| Crystal | Symmetry | Case | Theory | Average transverse strain [%] |
|---|---|---|---|---|
| WMo3S4Se4 | P3m1 | -1.5% uniaxial strain along [11-20] | PBE+D3(BJ) | 0.259 |